Simulation summary

According to r2SCAN, hexagonal RbHf5N6 (space group #194) has a theoretical density of 11.33 g/cm^3, an energy of cohesion of 6.82 eV atom⁻¹ and a total density of states (TDOS) at EF of 0.157 per eV per atom.
At the r2SCAN level, trigonal Fe4NiSi3 (space group #162) shows a theoretical density of 6.72 g/cm^3, a signed distance to the hull of all other phases (positive above) of 45 meV per atom, an energy of cohesion of 4.92 eV atom⁻¹ and a total density of states (TDOS) at EF of 0.45 per eV per atom.
At the r2SCAN level, OsSi2P4 (space group Cc) shows a theoretical density of 5.37 g/cm^3, a signed distance to the hull of all other phases (positive above) of 8 meV per atom and an energy of cohesion of 4.83 eV atom⁻¹.
In experiments on BaB4O7 (monoclinic, P21/c), the density is 3.57 g/cm³ (single crystal). According to r2SCAN, β-BaB4O7 has a theoretical density of 4.55 g/cm^3, a signed distance to the hull of all other phases (positive above) of -14 meV per atom and an energy of cohesion of 6.70 eV atom⁻¹.
At the r2SCAN level, monoclinic RbKLi2Mn4As4 (space group #8) shows a theoretical density of 3.88 g/cm^3, a signed distance to the hull of all other phases (positive above) of 72 meV per atom and an energy of cohesion of 3.05 eV atom⁻¹.
Experimentally, PbZrO3 (Pbam) has a density of 8.3 g/cm³. At the r2SCAN level, rhombohedral PbZrO3 (space group #148) shows a theoretical density of 6.59 g/cm^3, a signed distance to the hull of all other phases (positive above) of 71 meV per atom and an energy of cohesion of 6.08 eV atom⁻¹.
According to r2SCAN, trigonal AlSiCN (space group #156) has a theoretical density of 3.24 g/cm^3 and an energy of cohesion of 6.10 eV atom⁻¹.
According to r2SCAN, orthorhombic Sc3B5O12 (space group #53) has a theoretical density of 3.76 g/cm^3, a signed distance to the hull of all other phases (positive above) of -14 meV per atom and an energy of cohesion of 6.96 eV atom⁻¹.